DFT results

- B6P5As (Cm), neutral P vacancy (site 4 of 5), 24-atom cell, from the pure elements: HSE06 (remark: doubtful: it includes the strain energy of another functional's geometry) formation enthalpy 4.8 eV
- In5AlAs6 (R3), neutral As vacancy (site 3 of 4), 48-atom cell, from the pure elements: r²SCAN (remark: doubtful) formation enthalpy 2.7 eV
- strontium calcium iron oxide Sr<sub>3</sub>CaFe<sub>4</sub>O<sub>12</sub> (P4/mmm, #123), neutral vacancy on the Sr sublattice (site 2 of 3), relative to the pure elements, supercell of 40 atoms: PBEsol formation enthalpy 8.1 eV
- Y2FeZnC (P4/mmm), neutral C vacancy, 30-atom cell, from the pure elements: r²SCAN (remark: doubtful: the cells may be in different spin or electronic states, so their differences needn't come from the stated change) formation enthalpy 0.4 eV
- Ti-Pt compound Ti<sub>3</sub>Pt<sub>5</sub> (P4/mmm, #123), neutral vacancy on the Pt sublattice (next to 2 Pt and 8 Ti), in the platinum-rich limit, using a cell of 32 atoms: TM (remark: doubtful: it includes the strain energy of another functional's geometry) formation enthalpy 2.8 eV
- tantalum ruthenium boride TaRuB (Pmma, #51), neutral vacancy on the B sublattice (9-fold site), relative to the pure elements, supercell of 36 atoms: HSE06 (remark: doubtful: it includes the strain energy of another functional's geometry) formation enthalpy 1.5 eV
- Ti-Fe-Al compound TiFe<sub>2</sub>Al (P4/mmm, #123), neutral vacancy on the Fe sublattice, relative to the pure elements, supercell of 32 atoms: PBEsol formation enthalpy 1.8 eV
- Sr<sub>2</sub>Cu<sub>4</sub>AsSb<sub>3</sub> (P-4m2, #115), neutral As on the Sb site (4-fold site), relative to the pure elements, supercell of 30 atoms: r2SCAN+SOC (remark: doubtful: it includes the strain energy of another functional's geometry) formation enthalpy -0.3 eV
- SrRh2Zn2 (I4/mmm), neutral Zn-on-Rh antisite (6-fold site), 30-atom cell, from the pure elements: r²SCAN formation enthalpy 0.0 eV
- Hf4C3S (R-3m), neutral Hf vacancy (3-fold site), 32-atom cell, from the pure elements: r2SCAN+D3(BJ) formation enthalpy 3.1 eV
- Zr-Cu-Sn compound ZrCuSn (P31m, #157), neutral Cu on the Zr site, relative to the pure elements, supercell of 27 atoms: r2SCAN+SOC (remark: doubtful: it includes the strain energy of another functional's geometry) formation enthalpy 1.5 eV
- Ca-Au-Ga-Sn compound Ca<sub>2</sub>Au<sub>4</sub>Ga<sub>3</sub>Sn (P-4m2, #115), neutral Sn on the Ga site (4-fold site), relative to the pure elements, supercell of 30 atoms: PBEsol (remark: doubtful: it relaxed to a cell whose proportions differ from the given one's by over 8%) formation enthalpy 0.1 eV